First-principles data

Compound	Symmetry	System	Functional	Shortest distance between the two V atoms [Å]
Ti7VMo4Co4	Amm2	middle pair	DFT-r2SCAN	4.291
Be6Nb8V	Pm	far configuration	DFT-r2SCAN	5.550
Ta9VMo6	Cm	far pair	DFT-r2SCAN	5.253